Simulation summary

CCSD(T)//ωB97X-D3(BJ) gives the gas-phase formation of In(NH$_2$)$_3$ and HCl from In(NH$_2$)$_2$Cl and NH$_3$ by protonolysis a reaction enthalpy at 298 K of 108.7 kJ/mol. PBE0-D3(BJ)//ωB97X-D3(BJ) gives the vapor-phase ligand metathesis of Al(C$_2$H$_5$)(CH$_3$)Cl with Zn(C$_2$H$_5$)$_2$ giving Al(C$_2$H$_5$)$_2$Cl and Zn(C$_2$H$_5$)(CH$_3$) (remark: not checked against measurements) a reaction enthalpy at 298 K of -2.9 kJ/mol. ωB97M-V//ωB97X-D3(BJ) predicts that the gas-phase ligand exchange CoCp2 + Al(CH3)3 → Co(CH3)Cp + Al(CH3)2Cp (remark: not checked against measurements) has a reaction enthalpy at 298 K of 96.2 kJ/mol, a Gibbs energy of reaction at 100 °C and 1 bar of 82.4 kJ/mol, a Gibbs energy of reaction at 200 °C and 1 bar of 78.6 kJ/mol, a Gibbs energy of reaction at 300 °C and 1 bar of 74.8 kJ/mol and a Gibbs energy of reaction at 400 °C and 1 bar of 70.9 kJ/mol. r²SCAN-D4//ωB97X-D3(BJ) gives the homogeneous gas-phase protolytic reaction between RuF₅ and CH₃CH₂OH producing Ru(CH₃CH₂O)F₄ and HF (remark: the same calculation in ωB97M-V missed its lab check on transition metals' reaction enthalpies) a reaction enthalpy at 298 K of -73.8 kJ/mol.